DFT results

SSe₅Sn₃, 2D form, +2% biaxial strain in its plane
functional: DFT-PBE
theoretical bandgap: 0.96 eV

Fe3AlH [Pm-3m], spins ferromagnetic
functional: DFT-PBE
magnetic moment: 1.22 Bohr magnetons per atom